Calculated properties

1. Zr3Mn4Ge4 [Immm]: r2SCAN mean linear thermal expansion at 300 K in the full quasi-harmonic approximation by r2SCAN 11.5 10⁻⁶/K, share of the positive part of the expansion at 300 K that modes with a negative Grüneisen parameter cancel, by r2SCAN 0.00 %
2. BaSiN2 [Cmce], temperature: 300: Boltzmann equation in the hybrid HSE06 mean lattice thermal conductivity at 300 K by the Boltzmann equation in HSE06 6.79 W/(m K), lattice thermal conductivity in its worst direction at 300 K by the Boltzmann equation in HSE06 3.15 W/(m K), ratio of the best direction's lattice thermal conductivity to the worst's at 300 K by the Boltzmann equation in HSE06 2.78, mean width of the phonons, as a share of their frequency, at 300 K by the Boltzmann equation in HSE06 1.40 %, share of the lattice thermal conductivity that is tunnelling between modes at 300 K by the Boltzmann equation in HSE06 4.00 %
3. NaGaTe2 [I4/mcm]: AMSET without the carriers' screening of phonons (r²SCAN's bands fitted to HSE06's, with spin-orbit coupling) mobility of electrons at 600 K by AMSET 52 cm²/(V s), peak power factor with electrons at 600 K by AMSET 4.2 μW/(cm K²), Seebeck coefficient with 10¹⁹ electrons per cm³ at 600 K by AMSET -211 μV/K, peak figure of merit with electrons at 600 K for an assumed lattice 0.20, mobility of electrons at 600 K by AMSET along the second-best axis 50 cm²/(V s), rate at which polar phonons scatter electrons in the pure crystal at 600 K 140.7 per ps
4. Hf2PSe2 [R-3m]: r²SCAN+rVV10, with independent particles film's extinction coefficient k at 365 nm 1.52, film's refractive index n at 365 nm 3.16
5. CdZn3S4 [P-43m]: the Bethe-Salpeter equation for an X-ray absorption spectrum (on r²SCAN's bands) cross-section at the first peak of the S K edge by the Bethe-Salpeter equation 0.32 Mb
6. CaLu2O4 [Cmcm]: PBE0 formation energy -3.45 eV/atom
7. Cd2ZnSe3 [Imm2]: PBEsol, with HSE06's band energies acoustic phonons' share of the electrons' resistance, to the nearest 5% 0.00 %, momentum relaxation time of electrons 63 fs, electron mobility from full matrix elements, along the best axis 880 cm²/(V s), size of the Seebeck coefficient with 10¹⁸ electrons per cm³, by that model 200 μV/K, electrons' density-of-states mass on HSE06's bands 0.12 mₑ, weighted electron mobility, the mobility times the density-of-states mass to the power 3/2 36 cm²/(V s)
8. Bi3Mo2SbO12 [P1], temperature: 900, doping: 19: r2SCAN complexity factor with 10¹⁹ electrons per cm³ at 900 K 0.7, ratio of the best axis's peak power factor with electrons at 900 K to the worst axis's at that doping 47.9, complexity factor with 10¹⁹ holes per cm³ at 900 K 0.2, ratio of the best axis's peak power factor with holes at 900 K to the worst axis's at that doping 9.6
9. MgCdSi2As4 [I-4]: r²SCAN with the gap of HSE06, with independent particles film's extinction coefficient k at 193 nm 2.48, film's refractive index n at 193 nm 1.65, thickness for an optical density of 3 at 193 nm 43 nm
10. AlB2-type MgB2 [P6/mmm]: r²SCAN+rVV10 spin polarisation of the current, negative for the minority spin 0.00 %, root-mean-square Fermi velocity 9.25 10⁵ m/s, lowest plasma frequency of any direction 6.79 eV, resistivity times mean free path 9.2 10⁻¹⁶ Ω m², resistivity times mean free path, along the best axis 8.5 10⁻¹⁶ Ω m², resistivity times mean free path, along the worst axis 11.0 10⁻¹⁶ Ω m²
11. ThCo2Ga3 [P6/mmm]: r2SCAN ratio of the second-greatest to the greatest of the three principal plasma energies 1, share of sunlight that a flat surface absorbs 46 %, transmittance of daylight through a film 200 nm thick 0.00 %, plasmonic quality −ε1/ε2 at 555 nm 0.02, reflectance at 555 nm 49 %, contrast of the reflectance between polarisations at 555 nm 9 points
12. (110)-oriented Zr4Zn2O surface [Fd-3m]: r2SCAN surface energy 1.84 J/m2